Simulation summary

An O atom (neighbours Zn at 1.94 Å (which has 4 O), Ga at 1.98 Å (5 O), Zn at 2.08 Å (4 O), Ga at 2.15 Å (5 O); 2.52 Å from the defect) at an O vacancy (charge +2; the missing O was bonded to 1 In and 2 Zn; nearest metals Zn at 2.0 Å, In at 2.0 Å, Zn at 2.1 Å, Ga at 3.5 Å and In at 3.7 Å) in amorphous mixed oxide of indium, gallium and zinc in the atomic proportions 1:2:1 (1 eV broadening, energies calibrated against the measured ZnO peak) was studied in LAK with a full core hole on r2SCAN geometries (remark: such values missed their lab check; a learned potential made the glass; includes a lasting rearrangement of the glass), where its X-ray absorption onset E$_{onset}$ at the O K edge (0.25 Mb criterion) equals 532.02 eV, its center of gravity of the O K-edge absorption from 528 to 548 eV equals 538.30 eV, its O K-edge XAS peak position (1st of 2 peaks) equals 534.1 eV and its O K-edge NEXAFS peak energy (2nd peak out of 2) equals 538.0 eV.

An O atom (neighbours Ga at 1.86 Å (which has 4 O), In at 2.07 Å (6 O), In at 2.09 Å (5 O)) in amorphous mixed oxide of indium, gallium and zinc in the atomic proportions 1:1:2 (quenched structure 8, no defects, broadening of 1 eV, energy axis shifted so the ZnO peak matches experiment) was studied in r2SCAN with half a core hole (remark: such values missed their lab check; a learned potential made the glass), where its X-ray absorption onset E$_{onset}$ at the O K edge (0.25 Mb criterion) equals 531.78 eV, its center of gravity of the O K-edge absorption from 528 to 548 eV equals 538.83 eV, its O K-edge XAS peak position (1st of 3 peaks) equals 534.2 eV, its O K-edge NEXAFS peak energy (2nd peak out of 3) equals 538.7 eV and its O K-edge absorption peak energy (3rd of 3 peaks) equals 541.5 eV.

An O atom (neighbours Ga at 1.89 Å (which has 5 O), Ga at 1.91 Å (5 O), Zn at 2.09 Å (4 O), Zn at 2.32 Å (5 O); 3.71 Å from the defect) at an O vacancy (charge +2; the missing O was bonded to 1 Ga and 3 Zn; nearest metals Ga at 2.1 Å, Zn at 2.7 Å, Zn at 2.8 Å, Zn at 2.9 Å and Ga at 3.2 Å) in amorphous ternary oxide containing gallium and zinc in a mole ratio of 1 to 1 (1 eV broadening, energies calibrated against the measured ZnO peak) was studied in LAK with a full core hole on r2SCAN geometries (remark: such values missed their lab check; a learned potential made the glass; includes a lasting rearrangement of the glass), where its X-ray absorption onset E$_{onset}$ at the O K edge (0.25 Mb criterion) equals 532.33 eV, its center of gravity of the O K-edge absorption from 528 to 548 eV equals 538.44 eV, its O K-edge XAS peak position (1st of 2 peaks) equals 534.6 eV and its O K-edge NEXAFS peak energy (2nd peak out of 2) equals 539.9 eV.

An O atom (neighbours Ga at 1.92 Å (which has 4 O), In at 2.11 Å (5 O), In at 2.14 Å (6 O), Ga at 2.23 Å (6 O)) in amorphous ternary oxide containing indium and gallium in a mole ratio of 1 to 2 (quenched structure 2, no defects, broadening of 1 eV, energy axis shifted so the ZnO peak matches experiment) was studied in r2SCAN with half a core hole (remark: such values missed their lab check; a learned potential made the glass), where its X-ray absorption onset E$_{onset}$ at the O K edge (0.25 Mb criterion) equals 532.21 eV, its center of gravity of the O K-edge absorption from 528 to 548 eV equals 539.00 eV, its O K-edge XAS peak position (1st of 3 peaks) equals 533.9 eV, its O K-edge NEXAFS peak energy (2nd peak out of 3) equals 538.4 eV and its O K-edge absorption peak energy (3rd of 3 peaks) equals 544.7 eV.